First-principles data

## intermetallic TiW₃ (space group Immm)
r2SCAN results
number of electrons in occupied 3d states per Ti atom: 2.9
barycentre of the filled part of the Ti 3d band referenced to the Fermi energy: -1.69 eV
number of electrons in occupied 5d states per W atom: 5.0
barycentre of the filled part of the W 5d band referenced to the Fermi energy: -2.39 eV

## strontium silver arsenide SrAg₂As₂ (space group P4/nmm)
r2SCAN results
number of electrons in occupied 4d states per Ag atom: 9.8
barycentre of the filled part of the Ag 4d band referenced to the Fermi energy: -4.89 eV
number of electrons in occupied 4s states per As atom: 1.8
barycentre of the filled part of the As 4s band referenced to the Fermi energy: -10.83 eV
number of electrons in occupied 4p states per As atom: 4.1
barycentre of the filled part of the As 4p band referenced to the Fermi energy: -2.87 eV